crystal  space group  case  method  remark  result
GeHF₂-SiH₃ + H₂O₂ reaction in water (Ge–Si bond oxidation, cluster model of SiGe)  -  with 3 extra water molecules treated explicitly, 1 mol L⁻¹ etchant, oxidation via a multistep mechanism  LC-ωPBE-D3(BJ)/SMD//B3LYP-D4  this method missed its lab check; ωB97M-V's barriers for Ge and SiGe are far above those from measured etch rates  Gibbs energy barrier at 25 °C (largest rise from the reactants or any minimum reached first) 109.3 kJ/mol; log10 of the Eyring rate per bond in s⁻¹ (25 °C, 1 mol/L of etchant) -6.4
amorphous In-Ga-Zn-O (In:Ga:Zn = 1:1:4)  -  O atom (bonded to 1 Ga and 3 Zn at 1.85 to 2.08 Å), defect-free, melt-quenched sample 6  r²SCAN  such values missed their lab check; a learned potential made the glass  quadrupole coupling C_Q of ¹⁷O 2.90 MHz; field-gradient asymmetry η 0.35
TaC  Fm-3m  -  PBEsol on rescaled r²SCAN geometries  not checked against measurements  bulk ballistic conductance per area at 300 K (along [001]) 0.951 ×10¹⁵ S/m²
on Ir(100), the step Ir(cyclo-CCHCHCHCH)(CO)₂(a) → Ir(CO)₂(a) + cyclo-CCHCHCHCH(a)  -  -  harmonic transition-state theory on RPBE//rev-vdW-DF2  an adsorbate's ring lies on the surface, and has nearly left its metal  log10 of the forward rate constant in s⁻¹ (200 °C) 5.6; log10 of the forward rate constant in s⁻¹ (300 °C) 6.9; log10 of the forward rate constant in s⁻¹ (400 °C) 7.8
In2O3 (Ia-3) with Ge on 1.56% of the In sites (4.8×10²⁰ cm⁻³)  -  periodic array of neutral dopants, site beside 6 O, at the undoped r2SCAN lattice, site symmetry -3, no spin-orbit coupling  TASK on r²SCAN geometries  not checked against measurements; another form is close in energy, and other methods may prefer it  Fermi level above the conduction band edge (undoped host with as many electrons in rigid bands) 0.758 eV; density of states at the Fermi level (undoped host with as many electrons in rigid bands) 1.1e+21 per eV per cm³
outward diffusion of F at the Si-terminated tetragonal MoSi2(112) surface  -  the most weakly bound atom of an adsorbed layer of 9.7 F atoms/nm² (8 per cell), with the others left on the surface, from its most stable site up to 2.15 Å deep to that on the surface  rev-vdW-DF2  not checked against measurements; a whole plane shifted sideways, so it may depend on the slab's size; a lower route may have been missed  overall barrier (without zero-point energy) 0.64 eV
H/Ge(110) at a coverage of one H on every top-layer Ge atom  -  etch step (*Ge)(*GeH)2GeH + CF2(g) → (*Ge)(*GeH)GeH-CF2-*GeH (CF2 inserting into the Ge-Ge chain bond), cell area 1.36 nm²  HSE06-D3(BJ)//r²SCAN+rVV10  not checked against measurements  adsorption energy before reaction (negative if bound) -0.14 eV; reaction energy (from the separated reactants to the product) -1.22 eV
monoclinic hafnium(IV) oxide  -  Sc–Mg complex (Sc_Hf–Mg_Hf), ground-state configuration in each charge state  HSE06  its two charges lie on unlike sites or axes; not checked against measurements  transition level above valence band (0/-1) 1.01 eV; pressure coefficient of the transition level's height above the valence band (0/-1) -8 meV/GPa; pressure coefficient of the transition level's depth below the conduction band (0/-1) 8 meV/GPa
amorphous In-Ga-Zn-O (In:Ga:Zn = 1:4:1)  -  O atom (neighbours Ga at 1.84 Å (which has 4 O), Zn at 1.88 Å (4 O), Ga at 1.93 Å (5 O)), defect-free, melt-quenched sample 4  r²SCAN ΔSCF  not checked against measurements; a learned potential made the glass  core-level O 1s binding-energy shift (relative to its element's mean in the defect-free film) -0.16 eV
originally adsorbate-free amorphous InGaZnO₄ following an uptake of 7.7 HCl per nm²  -  1.16 nm² supercell  RPBE//r²SCAN+rVV10  a rebuilt layer, which a real surface needn't reach; one patch of a glass that a learned potential made  shift of the vacuum level from the unmodified surface (against the potential deep in the slab) 0.48 eV
amorphous ternary oxide containing indium and gallium in a mole ratio of 1 to 1  -  In atom (bonded to 6 O; 3.51 Å from the defect) at an O vacancy (charge +2; the missing O was bonded to 3 In; nearest metals In at 2.7 Å, In at 2.7 Å, Ga at 2.8 Å, In at 2.9 Å and In at 3.2 Å)  LAK on r²SCAN geometries  such values missed their lab check, which had only other elements; a learned potential made the glass  quadrupole coupling C_Q of ¹¹⁵In 250 MHz
reaction CoCp2* → Co(cyclo[CCHCHCHCH])(Cp)* + H* on Co/Si-terminated CoSi(100) precovered with 1.9 (Cp) per nm²  -  supercell area of 1.56 nm²  harmonic transition-state theory on RPBE//rev-vdW-DF2  any barrier to entering the layer is left out; may be too fast, as any rise to the separated fragments isn't counted  log10 of the reaction probability per collision from the gas (300 °C, if the layer doesn't block it) -10.1
bare alpha-Al₂O₃ (11̄02)  -  surface Al atom (bonded to 5 O, and to O of the adsorbate; 0.2 Å below the adsorbate-free surface's top heavy atom) beside intact adsorbed EtOH, surface coverage 0.82 nm⁻²  r²SCAN ΔSCF on r²SCAN+rVV10 geometries  its calibration, in a metal, may not carry over  core-level Al 2p3/2 binding energy (from the vacuum level of the adsorbate-free surface, calibrated to one measured line) 79.30 eV
Zr(NEtMe)4 adsorbed on bare In0.5Ga0.5As(110)  -  molecular adsorbate, areal density 0.51 nm⁻²  r²SCAN+rVV10  the alloy is an ordered stand-in  shortest bond from adsorbate Zr to surface As 2.90 Å; shortest bond from adsorbate N to surface In 2.30 Å; shortest bond from adsorbate N to surface Ga 2.10 Å; largest change in Zr-N bond length on adsorption 0.206 Å; largest change in C-N bond length on adsorption 0.040 Å; largest change in C-H bond length on adsorption -0.012 Å
bare monoclinic ZrO2(-111)  -  etch step *OH + *OH → *O + H2O(g) (H2O forming from OH and a neighbouring OH; once the site has reacted with 2 HF), 1.33 nm² cell  HSE06-D3(BJ)//r²SCAN+rVV10  not checked against measurements; the initial surface may have a lower form  reaction energy (to the separated products) 2.85 eV; reaction energy (to the adsorbed products, before desorption) 1.15 eV
MFM capacitor at 0 V (ferroelectric: Pca21 Hf₀.₅Zr₀.₅O₂ (001), both electrodes: Si-terminated CoSi₂ (001))  -  8 cation planes thick, ordered alloy, fluorite-type CoSi2 strained to fit the film, abrupt single-domain model, polarization counted from cubic fluorite, with 1/2 H added for each outermost cation at its top interface, polarized away from the top interface, at the interface that the polarization points away from  r²SCAN+rVV10  not checked against measurements; the electrode is strained by up to 5.1%  areal density of contacts from the film's H to the electrode's Si 3.8 per nm²; shortest length of contacts from the film's H to the electrode's Si 1.54 Å; mean length of contacts from the film's H to the electrode's Si 1.54 Å; areal density of contacts from the film's O to the electrode's Si 7.6 per nm²; shortest length of contacts from the film's O to the electrode's Si 1.68 Å; mean length of contacts from the film's O to the electrode's Si 1.68 Å
cubic aluminium antimonide  F4̄3m  substitutional Cd on the Al site at the Al-core 90° Shockley partial, Burgers vector 1/6⟨112⟩, line along ⟨110⟩, glide plane (111), core structure: glide set, with the double-period reconstruction, one defect per 17.5 Å of line  r²SCAN  this method missed its lab check in Si; includes the potential of a charged line, which depends on the cell  binding energy to the dislocation (positive if they attract, charge -1) 0.07 eV
gallium mononitride  -  Si–Fe complex (Si_Ga–Fe_Ga), charge +1, spin 5/2, about C1 symmetry, nucleus: Fe with 4 N at 1.95 to 2.03 Å, part of the defect and with the most spin  HSE06  transition-metal guests' couplings missed their lab check; the orbital term is left out, and may be large  isotropic ⁵⁷Fe hyperfine coupling a -15.2 MHz; axial ⁵⁷Fe hyperfine coupling b (A∥ = a + 2b) -0.11 MHz
H₂O* → OH* + H* on EtCp-precovered Rh(211) (1.7 EtCp/nm²)  -  supercell area of 1.78 nm²  rev-vdW-DF2  this method missed its lab check on clean surfaces' barriers  activation barrier from the adsorbed reactant 0.71 eV; reverse activation barrier from the separately adsorbed products 1.18 eV
aqueous oxidation of the Si-B bond of SiH2(OH)-BH3⁻ (a cluster model of boron-doped silicon) by H2SO5  -  3 more explicit waters, c(etchant) = 1 mol/L, etchant preassembled, oxidation in multiple steps  ωB97M-V/SMD//B3LYP-D4  this method missed its lab check  electronic energy of the reactant complex relative to the separated reactants -45.6 kJ/mol; electronic energy of the first transition state relative to the separated reactants (H transfer) 22.3 kJ/mol; electronic energy of the first intermediate relative to the separated reactants (with the bond whole) -73.5 kJ/mol; electronic energy of the second transition state relative to the separated reactants (Si-O forms and H transfer) -53.8 kJ/mol; electronic energy of the second intermediate relative to the separated reactants (adduct) -66.9 kJ/mol; electronic energy of the third transition state relative to the separated reactants (H transfer) -62.4 kJ/mol
freestanding anatase (I41/amd) TiO₂ (101) slab with 6 cation layers  -  2 × 1 lateral supercell, no passivation, La_Ti ×2 and V_O ×1 per 39 Å² cell, dopants in the outermost cation plane  r²SCAN+rVV10  not checked against measurements  solution energy (taking up hexagonal La2O3 and giving off rutile TiO2) 0.252 eV per La; change on doping in the vacuum-level step (face near the dopants minus far face) -1.04 eV
Ni(CH₂CHCH₂)₂/(CH₃)₃CNH₂ thermal ALD process for Ni on Ni(111)  -  doses: 10 Pa for 2 s then 100 Pa for 10 s, with 5 s purges  a mean-field microkinetic model on optB88-vdW//rev-vdW-DF2 (worse than guessing on published processes)  this model missed its lab check; the model has no sink for the precursor's carbon, so any that stays limits growth; unlimited, CVD-like growth from an endless supply of gas, with solid C favoured  net Ni growth per cycle (400 °C) 0.24 atoms/nm²
h-boron nitride  -  Mg–Mg complex (Mg_B–Mg_B), at the measured lattice, charge -1, spin 1/2, about C1 symmetry, nucleus: B with 3 N at 1.38 to 1.46 Å, 1.38 Å from the atom with the most spin  DD-PBE0 on HSE06 geometries  this charge is never the stable one  isotropic ¹¹B hyperfine coupling a -28.2 MHz; axial ¹¹B hyperfine coupling b (A∥ = a + 2b) 5.03 MHz; quadrupole coupling eQVzz/h of ¹¹B 3.63 MHz; net spin on the atom (in its Voronoi cell) -0.005 electrons
subsurface P migration toward the (111) surface of Pd  -  1.7 P atoms/nm², from the most stable subsurface site within 2.15 Å of the surface to the most stable surface site  rev-vdW-DF2 + harmonic transition-state theory  not checked against measurements  log10 of the rate constant in s⁻¹ (200 °C) 0.5; log10 of the rate constant in s⁻¹ (300 °C) 2.7; log10 of the rate constant in s⁻¹ (400 °C) 4.3